Relaxed structures from a DFT study of W(NtBu)2(NMe2)2 adsorbed on Si(100)-(2×1), with one NH2 and one H on each dimer, and every NH2 on the same side of the row

They can include metastable forms and reference structures, such as a clean host or a free molecule. Learned potentials proposed many of the starting structures, and made any amorphous part.

A slab (H56N8Si112), relaxed in r2SCAN+rVV10 with the first 64 atoms held:
176
Lattice="15.3747 0 0 0 15.3747 0 0 0 28" pbc="T T F"
H 1.139 0 5.006
H 2.704 0 5.006
H 4.983 0 5.006
H 6.548 0 5.006
H 8.827 0 5.006
H 10.392 0 5.006
H 12.671 0 5.006
H 14.235 0 5.006
H 1.137 3.844 5
H 2.707 3.844 5
H 4.98 3.844 5
H 6.551 3.844 5
H 8.824 3.844 5
H 10.395 3.844 5
H 12.668 3.844 5
H 14.238 3.844 5
H 1.139 7.687 5.006
H 2.704 7.687 5.006
H 4.983 7.687 5.006
H 6.548 7.687 5.006
H 8.827 7.687 5.006
H 10.392 7.687 5.006
H 12.671 7.687 5.006
H 14.235 7.687 5.006
H 1.137 11.531 5
H 2.707 11.531 5
H 4.98 11.531 5
H 6.551 11.531 5
H 8.824 11.531 5
H 10.395 11.531 5
H 12.668 11.531 5
H 14.238 11.531 5
Si 0 0 5.928
Si 3.844 0 5.928
Si 7.687 0 5.928
Si 11.531 0 5.928
Si 0 3.844 5.928
Si 3.844 3.844 5.928
Si 7.687 3.844 5.928
Si 11.531 3.844 5.928
Si 0 7.687 5.928
Si 3.844 7.687 5.928
Si 7.687 7.687 5.928
Si 11.531 7.687 5.928
Si 0 11.531 5.928
Si 3.844 11.531 5.928
Si 7.687 11.531 5.928
Si 11.531 11.531 5.928
Si 0 1.922 7.287
Si 3.844 1.922 7.287
Si 7.687 1.922 7.287
Si 11.531 1.922 7.287
Si 0 5.766 7.287
Si 3.844 5.766 7.287
Si 7.687 5.766 7.287
Si 11.531 5.766 7.287
Si 0 9.609 7.287
Si 3.844 9.609 7.287
Si 7.687 9.609 7.287
Si 11.531 9.609 7.287
Si 0 13.453 7.287
Si 3.844 13.453 7.287
Si 7.687 13.453 7.287
Si 11.531 13.453 7.287
Si 1.922 1.955 8.644
Si 5.766 1.955 8.646
Si 9.609 1.956 8.646
Si 13.453 1.955 8.644
Si 1.921 5.735 8.643
Si 5.767 5.734 8.645
Si 9.609 5.734 8.644
Si 13.453 5.734 8.644
Si 1.922 9.641 8.644
Si 5.766 9.641 8.645
Si 9.609 9.642 8.644
Si 13.453 9.642 8.644
Si 1.921 13.419 8.642
Si 5.767 13.421 8.645
Si 9.607 13.424 8.645
Si 13.453 13.421 8.643
Si 5.771 0 9.922
Si 9.604 0.003 9.925
Si 13.454 0 9.919
Si 1.923 7.687 9.921
Si 5.766 7.687 9.922
Si 9.609 7.688 9.921
Si 13.453 7.687 9.921
Si 1.918 15.372 9.916
Si 1.921 3.846 10.081
Si 5.771 3.845 10.085
Si 9.606 3.846 10.085
Si 13.452 3.845 10.083
Si 1.921 11.531 10.082
Si 5.764 11.531 10.083
Si 9.609 11.532 10.081
Si 13.454 11.532 10.083
Si 0.001 7.684 11.238
Si 3.845 7.681 11.241
Si 7.688 7.682 11.24
Si 11.532 7.682 11.239
Si 0.001 15.371 11.24
Si 3.842 15.357 11.227
Si 11.531 15.369 11.234
Si 7.687 0.004 11.256
Si 0 3.838 11.482
Si 3.844 3.844 11.476
Si 7.69 3.836 11.493
Si 11.529 3.838 11.48
Si 0 11.524 11.484
Si 3.841 11.52 11.482
Si 7.688 11.522 11.48
Si 11.532 11.521 11.48
Si 0.017 1.814 12.732
Si 3.848 1.807 12.696
Si 11.548 1.811 12.722
Si 0 5.865 12.727
Si 3.847 5.864 12.733
Si 7.685 5.866 12.732
Si 11.53 5.864 12.728
Si 0.021 9.499 12.73
Si 3.865 9.498 12.73
Si 7.707 9.499 12.728
Si 11.552 9.498 12.73
Si 3.847 13.547 12.727
Si 7.682 13.546 12.727
Si 11.537 13.549 12.721
Si 0.002 13.553 12.73
Si 7.7 1.819 12.761
Si 1.921 6.484 13.942
Si 9.608 6.486 13.942
Si 13.452 6.484 13.94
Si 1.925 14.174 13.942
Si 5.765 14.185 13.935
Si 9.611 14.156 13.931
Si 13.452 14.176 13.941
Si 1.955 1.216 13.965
Si 5.75 1.245 13.96
Si 9.647 1.193 13.976
Si 13.476 1.219 13.97
Si 5.765 6.484 13.951
Si 1.952 8.9 13.973
Si 5.797 8.899 13.972
Si 9.639 8.902 13.971
Si 13.483 8.9 13.972
H 1.917 5.947 15.341
H 13.454 5.947 15.339
H 9.611 5.951 15.341
H 1.925 13.642 15.343
H 5.762 13.646 15.335
H 9.616 13.631 15.337
H 13.449 13.637 15.34
H 5.766 5.958 15.351
N 5.641 2.009 15.51
N 9.826 1.7 15.639
N 2.129 1.807 15.601
N 13.591 1.803 15.608
N 2.08 9.47 15.616
N 5.93 9.473 15.614
N 9.768 9.474 15.614
N 13.613 9.47 15.615
H 2.301 2.802 15.687
H 13.903 2.759 15.714
H 2.345 10.439 15.732
H 10.03 10.445 15.726
H 13.869 10.442 15.73
H 6.159 10.453 15.724
H 9.848 2.693 15.829
H 4.779 1.876 16.025
H 6.437 2.003 16.13
H 1.389 1.551 16.244
H 12.766 1.662 16.178
H 5.153 9.248 16.224
H 1.29 9.27 16.217
H 8.974 9.278 16.212
H 12.826 9.264 16.218
H 9.268 1.23 16.338

The free adsorbate (C12H30N4W), relaxed in r2SCAN+rVV10:
47
C12H30N4W
W -0.354 -0.011 -0.621
C 3.426 -1.379 -0.814
C 2.793 -0.103 -0.245
C 3.492 1.13 -0.831
C 2.917 -0.095 1.28
N 1.412 -0.07 -0.636
H 3.344 -1.39 -1.902
H 2.916 -2.26 -0.42
H 4.482 -1.436 -0.544
H 3.029 2.042 -0.451
H 4.551 1.135 -0.562
H 3.412 1.13 -1.92
H 2.406 -0.963 1.701
H 2.458 0.805 1.69
H 3.966 -0.125 1.583
C -0.341 0.713 3.153
C -1.516 0.173 2.334
C -1.887 -1.233 2.819
C -2.723 1.109 2.479
N -1.167 0.101 0.944
H 0.515 0.044 3.07
H -0.045 1.697 2.784
H -0.615 0.803 4.207
H -2.724 -1.626 2.241
H -1.038 -1.908 2.697
H -2.17 -1.213 3.874
H -2.469 2.11 2.125
H -3.035 1.177 3.523
H -3.563 0.737 1.888
C -2.138 2.281 -1.46
N -0.882 1.579 -1.647
C -0.073 2.194 -2.682
H -2.743 2.259 -2.377
H -2.715 1.828 -0.656
H -1.96 3.336 -1.208
H -0.585 2.165 -3.654
H 0.881 1.68 -2.778
H 0.123 3.25 -2.445
C -0.201 -2.47 -2.395
N -0.977 -1.672 -1.464
C -2.289 -2.245 -1.233
H 0.794 -2.051 -2.521
H -0.688 -2.516 -3.378
H -0.102 -3.503 -2.03
H -2.844 -1.652 -0.508
H -2.203 -3.271 -0.848
H -2.871 -2.289 -2.163
